First-principles data

formula; space group; theory; top of the phonon spectrum by r2SCAN [cm⁻¹]; most imaginary phonon (negative, or 0 if there is none) by r2SCAN [cm⁻¹]; lowest optical phonon at Γ (negative if imaginary) by r2SCAN [cm⁻¹]; mean frequency of Sb's vibrations by r2SCAN [cm⁻¹]; root-mean-square displacement of Sb along one axis at 298 K by r2SCAN with dispersion forces [Å]
cubic ZrRhSb; F-43m, #216; r2SCAN+rVV10, harmonic; 250; 0; 187; 153; 0.064